LiVS3 [Cm]
functional: PBEsol+DMFT
maximum PM-phase persistent d-shell moment: 0.000 μ_B
largest instantaneous d-electron local moment: 1.709 μ_B

CoPt2Al4 [R-3m], -1.2% biaxial strain in the (0001) plane
functional: PBEsol+DMFT
maximum PM-phase persistent d-shell moment: 0.064 μ_B
largest instantaneous d-electron local moment: 1.347 μ_B
quasiparticle mass enhancement 1/Z: 1.120

B2 AlRu [Pm-3m]
functional: PBEsol+DMFT
maximum PM-phase persistent d-shell moment: 0.139 μ_B
largest instantaneous d-electron local moment: 1.409 μ_B
quasiparticle mass enhancement 1/Z: 1.203

CuC2N2Se2 [P-1], at the lattice parameters of CuC2N2S2
functional: PBEsol+DMFT
maximum PM-phase persistent d-shell moment: 0.056 μ_B
largest instantaneous d-electron local moment: 0.408 μ_B
quasiparticle mass enhancement 1/Z: 1.015

AgMnCdAlO4 [I-4]
functional: PBEsol+DMFT
maximum PM-phase persistent d-shell moment: 4.811 μ_B
largest instantaneous d-electron local moment: 4.830 μ_B

SrNbO3 [Imma]
functional: PBEsol+DMFT
maximum PM-phase persistent d-shell moment: 0.154 μ_B
largest instantaneous d-electron local moment: 1.495 μ_B
quasiparticle mass enhancement 1/Z: 1.218

MoSTe [R3m], under biaxial strain of -1% in the (0001) plane
functional: PBEsol+DMFT
maximum PM-phase persistent d-shell moment: 0.075 μ_B
largest instantaneous d-electron local moment: 1.760 μ_B

ZrMoZn4 [F-43m]
functional: PBEsol+DMFT
maximum PM-phase persistent d-shell moment: 0.229 μ_B
largest instantaneous d-electron local moment: 1.796 μ_B
quasiparticle mass enhancement 1/Z: 1.124

YRhPO [P4/nmm]
functional: PBEsol+DMFT
maximum PM-phase persistent d-shell moment: 0.120 μ_B
largest instantaneous d-electron local moment: 1.205 μ_B
quasiparticle mass enhancement 1/Z: 1.113

VMoSSe3 [P3m1]
functional: PBEsol+DMFT
maximum PM-phase persistent d-shell moment: 0.558 μ_B
largest instantaneous d-electron local moment: 1.865 μ_B
quasiparticle mass enhancement 1/Z: 1.545

AlRhF6 [R-3], under uniaxial strain of -1.5% in the [1-100] direction
functional: PBEsol+DMFT
maximum PM-phase persistent d-shell moment: 0.042 μ_B
largest instantaneous d-electron local moment: 0.777 μ_B

ZrNbW4 [F-43m]
functional: PBEsol+DMFT
maximum PM-phase persistent d-shell moment: 0.052 μ_B
largest instantaneous d-electron local moment: 1.745 μ_B
quasiparticle mass enhancement 1/Z: 1.021

B20 NiSi [P213], -1.2% uniaxial strain along [111]
functional: PBEsol+DMFT
maximum PM-phase persistent d-shell moment: 0.028 μ_B
largest instantaneous d-electron local moment: 0.962 μ_B
quasiparticle mass enhancement 1/Z: 1.114

WRu2Ni [P4/mmm], under uniaxial strain of +2% in the [001] direction
functional: PBEsol+DMFT
maximum PM-phase persistent d-shell moment: 0.109 μ_B
largest instantaneous d-electron local moment: 1.532 μ_B
quasiparticle mass enhancement 1/Z: 1.214

cobalt carbodiimide [P63/mmc], under biaxial strain of -1% in the (0001) plane
functional: PBEsol+DMFT
maximum PM-phase persistent d-shell moment: 0.360 μ_B
largest instantaneous d-electron local moment: 1.355 μ_B
quasiparticle mass enhancement 1/Z: 1.732

TaPd2 [Cmcm], under biaxial strain of -0.8% in the (001) plane
functional: PBEsol+DMFT
maximum PM-phase persistent d-shell moment: 0.000 μ_B
largest instantaneous d-electron local moment: 0.816 μ_B
quasiparticle mass enhancement 1/Z: 1.011